Simulation summary

We ran MACE-MPA-0 (machine-learned potential) on a sheet of Al2SeS (+1% biaxial strain in its plane) (remark: without LO-TO splitting) and found that its highest phonon wavenumber at q = 0 (without LO–TO splitting) is 418 cm⁻¹.
We ran DFT (PBEsol) on AgAu4InLa2 (R-3m) and found that its N(E) within ~0.2 eV of EF is 0.519 states/eV per atom.
When Al5As2N3 (I-4m2) is calculated with DFT (PBE) (remark: doubtful), the N(E) within ~0.2 eV of EF is 0.047 states/eV per atom.
When Si4TiW2Zr (Pmm2) is calculated with MS2 (remark: doubtful: it includes the strain energy of another functional's geometry), the ΔEf is -0.14 eV/atom.